Simulation summary

When one Ag atom on free-standing pristine monolayer h-BN, at 2% biaxial tension (adatom binding site, substrate supercell of 72 atoms) is calculated with r2SCAN+rVV10, the highest filled level relative to the vacuum (on the atom's side) is -4.54 eV and the lowest empty level relative to the vacuum (on the atom's side) is -3.26 eV.